At the r²SCAN level, a neutral platinum-site vacancy (V_Pt) (site 1 of 4) in YPt9Ga2 in P4/mmm (24-atom simulation cell, with respect to the elemental phases) shows a defect formation energy of 1.50 eV.
According to r²SCAN, TiNb5Ni9 in Cm has a formation energy of -0.13 eV/atom.
According to r²SCAN, neutral interstitial oxygen (O_i) in Ta11Ru in C2/m (24-atom supercell, Ta-rich conditions) has a defect formation energy of -3.87 eV.
At the DFT-LDA level, Zr2FeIn in P4/mmm (remark: doubtful: it includes the strain energy of another functional's geometry) shows a formation energy of -0.30 eV/atom.
At the HSE level, MgHfZrIn in Pmmm shows a DOS within ~0.4 eV of EF of 0.641 states/eV per atom and a ΔE_mix vs. P4/mmm MgZr2In and P4/mmm MgHf2In of -7.322 meV atom⁻¹.
According to r2SCAN+SOC, NbMnFeAl in F-43m has a DOS within ~0.2 eV of EF of 0.757 states/eV per atom, a largest on-site spin moment of 3.061 μ_B and a magnitude of the largest atomic orbital magnetic moment of 0.041 μ_B.
According to HSE, a neutral arsenic-on-phosphorus antisite (As_P) in ordered In0.5Al0.5P0.5As0.5 in P-4m2 (32-atom simulation cell, with respect to the elemental phases) (remark: doubtful: it includes the strain energy of another functional's geometry) has a defect formation energy of 0.08 eV.
At the HSE level, a neutral tin-site vacancy (V_Sn) in Zr6PdSn2 in P31m (27-atom supercell) shows a DOS within ~0.4 eV of EF of 0.740 states/eV per atom.
At the GGA-PBEsol level, double perovskite NaBa2O6I shows a theoretical bandgap energy of 2.39 eV.
At the GGA-PBEsol level, Ti2TaNi in P4/mmm (remark: doubtful: it relaxed to a cell whose proportions differ from the given one's by over 8%) shows a Debye temperature (elastic) of 267.3 K.
According to r²SCAN, a substitutional tin impurity at the bismuth site (Sn_Bi) in Sr2LuBiO6 in R-3 (1/4 substitution) has a total spin moment ms of the cell of 0.999 μ_B and a largest on-site spin moment of 0.094 μ_B.
At the GGA-PBEsol level, the (100) surface of Mg3SnSe4 in I-42m (15.4 Å film) shows a surface energy γ of 0.80 J/m².
According to HISS, a (1 0 0)-oriented surface of HfNb4N5 in I4/m (t_film = 7.0 Å) has an E_vac − EF of 3.06 eV.
According to HSE, Pt5Pd in P4/mmm (remark: doubtful: it includes the strain energy of another functional's geometry) has a formation energy of -0.02 eV/atom.
According to PBEsol+DMFT, PdPt3Ni6 in Pm has a max. long-lived d moment (PM state) of 0.471 μ_B, a largest unscreened (instantaneous) d-shell local moment of 1.063 μ_B and an effective mass enhancement of 2.087.
At the HSE level, the (010) surface of FeTi2Si2 in C2/m (3.7 Å film) (remark: doubtful: it includes the strain energy of another functional's geometry) shows a surface energy γ of 2.60 J/m².
At the GGA-PBEsol level, a substitutional tin impurity at the aluminum site (Sn_Al) (site 7 of 7) in Al7As5Sb2 in R3m (1/21 substitution) (remark: doubtful) shows a total spin moment ms of the cell of 0.319 μ_B and a largest on-site spin moment of 0.050 μ_B.
According to BEEF-vdW, ordered Sn0.3125Ge0.375Si0.3125 in P3m1 has a DOS within ~0.4 eV of EF of 0.129 states/eV per atom.
At the GGA-PBEsol level, Ba6Mg5Ag in Cmmm shows a Debye temperature (elastic) of 157.0 K.
At the HISS level, a (110) film of Mg2Cr2O7 (about 15 Å thick (on the ordered crystal's own axes), with S for the outermost O) (remark: doubtful: the cells may be in different spin or electronic states, so their differences needn't come from the stated change) shows an E_vac − E_CBM of 5.90 eV.
According to r²SCAN, the (100) surface of ScPd7As2 in I4/mmm (6.0 Å film) has a mean NN distance of 2.533 Å, a vertical distance between the film's topmost and bottommost nuclei of 4.151 Å and a shortest interatomic distance d_min of 2.438 Å.
At the HSE level, a (0 0 1)-oriented surface of Na6MgSn2 in C2/m (t_film = 9.2 Å) shows an IP of 2.90 eV.
According to HISS, a sheet of W3Mo2S5Se5 in Cm (2 layers) has a theoretical bandgap energy of 1.79 eV.
At the r2SCAN+rVV10 level, Zr2BN in Cmcm shows an average volume per atom of 12.8 Å³/atom.
At the HSE level, Pt substituting for Au (11-fold site) in Au4Ag7 in P-6m2 (1 in 16) shows a substitution energy of 0.02 eV.
According to r²SCAN, a substitutional palladium impurity at the indium site (Pd_In) in Ba2InReO6 in Fm-3m (1/4 substitution) has a DOS within ~0.4 eV of EF of 0.179 states/eV per atom, a spin polarization around the Fermi energy of 91.01 %, a total spin moment ms of the cell of 5 μ_B and a largest on-site spin moment of 1.235 μ_B.
At the SevenNet-0+D3(BJ) (machine-learned potential) level, CsRbLi2SiO4 in P-1 shows a Hill shear modulus of 24.45 GPa, a Young's modulus (Voigt–Reuss–Hill average) of 62.82 GPa, a max. Γ phonon freq. (computed cell) of 934.4 cm-1, a ΔE_mix vs. P-1 Rb2Li2SiO4 and P-1 Cs2Li2SiO4 of -4.128 meV atom⁻¹, a ν (Hill average) of 0.285 and a longitudinal sound velocity vl (polycrystalline) of 4.502 km s⁻¹.
At the HSE level, PdAuNiSn2 in P3m1 (remark: doubtful: it includes the strain energy of another functional's geometry) shows a formation energy of -0.32 eV/atom.
At the GGA-PBEsol level, FrSnAs in P6_3mc shows a bulk modulus B0 of 27 GPa.
According to GGA-PBEsol, a neutral germanium-site vacancy (V_Ge) (site 2 of 3) in FeGe3 in P-1 (32-atom supercell) (remark: doubtful) has a total spin moment ms of the cell of 0.170 μ_B and a largest on-site spin moment of 0.025 μ_B.
At the HSE level, a substitutional aluminum impurity at the mercury site (Al_Hg) (site 1 of 3) in wattersite CrHg5O6 (1/10 substitution) shows a theoretical widest gap in the density of states around EF of 1.881 eV and a theoretical energy gap between occupied and unoccupied states of 0.000 eV.
At the r2SCAN+rVV10 level, a substitutional silver impurity at the magnesium site (Ag_Mg) in wurtzite-derived MgGeN2 (1/8 substitution) shows a total spin moment ms of the cell of 1 μ_B and a largest on-site spin moment of 0.267 μ_B.